Calculated properties

Compound; Symmetry; System; Theory; Remark; Result
Mo(N(CH3)2)4 adsorbed on Mo(321) precovered with 7.2 C per nm²; -; 1.67 nm² cell; rev-vdW-DF2; "the surface itself rearranges; an adsorbed state may be short-lived"; "net Bader charge of the adsorbate -0.11 e; change in work function due to adsorption -1.03 eV; upper end of the adsorbate's harmonic vibrational spectrum 3074 cm-1"
O vacancy near the interface of HfO2/SiO2 on Si(001) (model 2); -; 4.6 Å from the second SiO2/HfO2 interface, numbered 3, into amorphous HfO2, 3 Hf bonded; DFT-r2SCAN; "one site in one model; shallow levels aren't counted; a lower structure may be missing"; stable charge state throughout the Si band gap 2 e
amorphous oxide with a metal composition of In:Ga:Zn = 1:3:6; -; "O atom (bonded to 1 Ga and 3 Zn; 3.34 Å from the defect) at an O vacancy (charge +2; the missing O was bonded to 2 Ga and 2 Zn; nearest metals Zn at 2.1 Å, Ga at 2.5 Å, Zn at 2.5 Å, Ga at 3.3 Å and Ga at 3.3 Å)"; HSE06 on r2SCAN geometries; "such values missed their lab check; a learned potential made the glass; includes a lasting rearrangement of the glass"; oxygen-17 quadrupolar coupling C_Q -2.28 MHz
baddeleyite-type HfO2; -; nearest-neighbor F_i–Ba_Hf pair, lowest-energy configuration for each charge state; DFT-HSE06; "it may have changed its form; not checked against measurements"; (-1/-3) charge transition level above the VBM at -2% biaxial strain in the (001) plane 2.114 eV
polar orthorhombic (Pca21) ZrO2 with Ba on 6.25% of the cation sites and Nb on 12.5% of the cation sites; -; stress-free, one quasi-random Zr26Nb4Ba2O64 cell, uniform polarization reversal through the tetragonal structure; r2SCAN+rVV10; "this method missed its lab check; real films switch at far lower fields"; "intrinsic switching field from the maximum slope of the energy path, forward 10.1 MV/cm; backward intrinsic coercive field (maximum-slope estimate from the switching path) 9.9 MV/cm"
rhombohedral Bi2Te3; R-3m; Sc_Bi; DFT-HSE06; this method missed its lab check; stable dopant charge state q (the only one) 0.00 e
amorphous Ta2O5 surface with OH at an areal density of 4.7 nm⁻²; -; "surface Ta atom (bonded to 5 O, and to S of the adsorbate; 3.8 Å below the adsorbate-free surface's top heavy atom) beside intact adsorbed EtSH, adsorption density 0.79 nm⁻²"; r2SCAN on r2SCAN+rVV10 geometries; "one small patch, and a learned potential made the glass; the surface is metastable, as it has a lower form"; "initial-state Bader charge of Ta (no core hole) 2.88 e; final-state Bader charge of Ta, including the core-hole charge 2.75 e"
Al3 Nb1; I4/mmm; diffusion of interstitial phosphorus, [001] direction, where diffusivity is lowest; r2SCAN + harmonic transition-state theory; "not checked against measurements; most of the impurity would be trapped at vacancies, so a measured diffusivity would be lower"; "log10 of the diffusion coefficient in m²/s at 100 °C -17.0; log10 of the diffusion coefficient in m²/s at 400 °C -12.0; log10 of the diffusion coefficient in m²/s at 800 °C -9.8; diffusion Ea (local Arrhenius slope, 400 °C) 0.81 eV; log10 D0 (D0 in m²/s, T = 400 °C) -5.9"
melt-quenched amorphous InGaZnO4 (quench rate 3 K/ps); -; "O atom (neighbours Ga at 1.86 Å (which has 4 O), Ga at 1.89 Å (4 O), In at 2.17 Å (4 O); 2.4 Å from the defect) at an O vacancy (charge 0; the missing O was bonded to 2 In and 1 Ga; nearest metals In at 1.4 Å, In at 2.3 Å, Ga at 2.4 Å, In at 3.1 Å and Zn at 3.2 Å)"; HSE06 on r2SCAN geometries; "such values missed their lab check; a learned potential made the glass"; "oxygen-17 quadrupolar coupling C_Q 4.55 MHz; η (EFG) 0.45"
the aqueous half-reaction [TiF(OH)(H2O)4]²⁺ + e⁻ ⇌ [TiF(OH)(H2O)4]⁺; -; -; ωB97M-V/SMD//B3LYP-D4 with no outer waters and a literature proton hydration energy; "this method missed its lab check; the method's mean absolute error on like measurements is 0.49 V"; standard reduction potential vs. SHE 0.69 V
Al3 Ga1 P4; P-43m; Li_Al, alloy with ordered site occupancies; DD-RSH-CAM; -; "Li–Ga nearest-neighbour bond length for charge +4 2.45 angstrom; off-center distance of the Li dopant, charge state +4 2.41 angstrom; Li–P nearest-neighbour bond length for charge 0 2.35 angstrom; off-center distance of the Li dopant, charge state 0 0.02 angstrom; Li–P nearest-neighbour bond length for charge -1 2.35 angstrom; off-center distance of the Li dopant, charge state -1 0.05 angstrom"
N on O's site with added H near the interface of amorphous Al2O3 on β-Ga2O3(-201); -; 1.1 Å into the β-Ga2O3 from interface 1; DFT-HSE06; "one site in one model; not checked against measurements"; "binding energy (positive if bound) relative to interstitial H 4.3 Å into the β-Ga2O3 (Fermi level at mid-gap of β-Ga2O3) 1.03 eV; binding energy (positive if bound) relative to interstitial H 4.3 Å into the β-Ga2O3 (Fermi level at the CBM of β-Ga2O3) 1.89 eV"
c-Si; -; nearest-neighbor Na_i–Pt_Si pair, charge 0, spin 1/2, about C1 symmetry, nucleus: Pt with 4 Si at 2.32 to 2.38 Å and 1 Na at 2.67 Å, part of the defect and with the most spin; DD-PBE0 on HSE06 geometries; "transition-metal guests' couplings missed their lab check; the ground state is unsure; much of the isotropic part may be the PAW potential's error; the orbital term is left out, and may be large"; isotropic ¹⁹⁵Pt hyperfine coupling constant A_iso -201 MHz
Bi/Au(100), single adatom at a close-packed step; -; -; transition-state theory on PBEsol with r2SCAN+rVV10's prefactor; "the same calculation in r2SCAN+rVV10 missed its lab check on barriers; the prefactor is assumed, and may be tenfold off"; "per-path rate constant for interlayer exchange down the step at 25 °C 0.0032 s⁻¹; per-path rate constant for interlayer exchange down the step at 100 °C 2.9 s⁻¹; per-path rate constant for interlayer exchange down the step at 250 °C 6700 s⁻¹; per-path rate constant for interlayer exchange down the step at 400 °C 490000 s⁻¹"
amorphous oxide with a metal composition of In:Ga:Zn = 1:1:4; -; O atom (neighbours Zn at 1.95 Å (which has 4 O), Zn at 1.98 Å (4 O), Zn at 1.98 Å (4 O), Zn at 1.99 Å (4 O)), defect-free cell from quench 2, reconstructed into a lower-energy geometry, 1 eV spectral smearing, energy scale anchored to the experimental peak of ZnO; r2SCAN with a full core hole; "not checked against measurements; a learned potential made the glass"; "absolute height of the 1st of 4 peaks in the oxygen K-edge absorption spectrum 1.15 Mb; O K-edge XAS peak cross-section (peak 2 of 4) 0.93 Mb; absolute height of the 3rd of 4 oxygen K-edge absorption peaks 0.41 Mb; O K-edge NEXAFS peak height (absolute cross section, 4th of 4 peaks) 0.48 Mb"
amorphous Ga-Zn oxide (Ga:Zn = 1:5); -; "Ga atom (with a share of the trapped electrons; neighbours O at 1.83, 1.94 and 1.94 Å; nearest metal Ga at 2.41 Å; 3.44 Å from the defect) at interstitial H (charge -1; as a hydroxyl; nearest metals Ga at 2.3 Å, Zn at 2.6 Å, Zn at 2.7 Å, Ga at 2.7 Å and Ga at 3.4 Å)"; DFT-r2SCAN; "not checked against measurements; a learned potential made the glass; metals trap two of the electrons, and in HSE06 such forms are almost never as stable as charge +1; without the cell's charged background, about 0.2 eV higher per unit of positive charge; with the core hole its sign may differ"; "initial-state Ga 1s binding energy relative to the average for gallium in the defect-free film -0.11 eV; change in the atom's initial-state Ga 1s binding energy on introducing the defect -0.41 eV"
cubic Sc2O3; Ia-3; N on O's site next to Zr on Sc's site, in its lowest form at each charge; DFT-HSE06; not checked against measurements; "(+1/0) donor level above the valence band 1.65 eV; pressure coefficient of ε(+1/0) − EV -4 meV/GPa; ∂(E_CBM − ε(+1/0))/∂P 12 meV/GPa"
amorphous In-Zn mixed oxide with a molar In-to-Zn ratio of 1:1; -; "11 O atoms (those within 4 Å of the defect) at an O vacancy holding one H (charge +1; as H on metal; the missing O was bonded to 1 In and 2 Zn; nearest metals Zn at 1.8 Å, In at 2.1 Å, Zn at 2.4 Å, Zn at 3.4 Å and Zn at 3.5 Å)"; DFT-r2SCAN; "not checked against measurements; a learned potential made the glass; the structure isn't a minimum in HSE06; without the cell's charged background, about 0.2 eV higher per unit of positive charge"; average initial-state O 1s core-level binding energy shift relative to the same atoms in the defect-free structure 0.16 eV
F⁻ attack on a GeH2(SiH3)-SiH3 cluster representing SiGe with Ge–Si bond rupture in aqueous medium; -; adduct-free direct pathway, 1 M etchant, 4 added explicit waters; ωB97M-V/C-PCM//B3LYP-D4; "this method missed its lab check; the change with temperature is unreliable; ωB97M-V's barriers for Ge and SiGe are far above those from measured etch rates"; lg(k/s⁻¹) per bond from Eyring theory at 80 °C and c(etchant) = 1 mol/L -12.7
Al2 Cu1; I4/mcm; self-supporting film (orientation (101), thickness 1.12 nm), 18-atomic-layer slab, Al-terminated on both sides, unrelaxed spacing of 0.34 Å to the subsurface Cu layer, ordered F adlayer of 4.3 atoms/nm² on the top surface; DFT-r2SCAN; "not checked against measurements; for the clean film: partly reconstructed from the ideal cut"; energy of adsorption per fluorine atom from 1/2 F2, negative when bound, neglecting zero-point vibrations -4.46 eV
monoclinic ZrO2; P21/c; nearest-neighbor O_i–Si_Zr pair, charge -1, spin 1/2, about C1 symmetry, nucleus: Zr with 7 O at 2.08 to 2.21 Å, 3.28 Å from the atom with the most spin; DFT-HSE06; this charge is never the stable one; "⁹¹Zr quadrupole coupling constant CQ 32.8 MHz; quadrupole asymmetry parameter 0.68; net spin within the atom's Voronoi cell -0.001 electrons; integrated s spin density inside the atomic PAW sphere -0.001 electrons; integrated d spin density inside the atomic PAW sphere -0.002 electrons"
zinc-blende SiC; -; P_i, q = +1, defect density 1×10²⁰ cm⁻³, RTA at 300 K, without phonon-carrier scattering; HSE06 (partly with r2SCAN force constants) + T-matrix and Boltzmann transport; "the same calculation in r2SCAN missed its lab check on dopants that give free carriers; the defect's scattering is probably a little low; may not be converged in the phonon mesh; from a small supercell, whose images affect the defect strongly"; "frequency at which the cumulative κL reaches 50% of its total 1.9 THz; phonon MFP at 50% thermal conductivity accumulation 2900 nm"
layered hexagonal (held flat) Al0.75Sc0.25N with Zn on 2.08% of the cation sites and Hf on 2.08% of the cation sites; -; stress-free, one quasi-random Al34Sc12HfZnN48 cell; HSE06 on r2SCAN+rVV10 geometries; not checked against measurements; "valence band offset relative to the wurtzite phase (anion-aligned) 1.04 eV; LUMO level relative to the wurtzite phase's LUMO, aligned at the anions -0.45 eV"
Hf1 O4 Zr1; P21; K_i, alloy with ordered site occupancies; DD-RSH-CAM; "a lower state may be missing; the carriers may be the host's own; this method missed its lab check on levels"; free-to-bound emission linewidth at 300 K (hole capture in charge state 0) 0.72 eV